Formula	System	Functional	Remark	Direct MPE electron capture cross section at 300 K (initial charge 0) [cm²]
baddeleyite-type HfO2	Zr_Hf center, total magnetic moment 0 μB for q = 0 and 1 μB for q = -1	HISS + one-dimensional multiphonon theory with HSE06 coupling	near or past the s-wave limit, so it only shows fast capture; such values missed their lab check badly, and real capture can be far faster	3.6e-15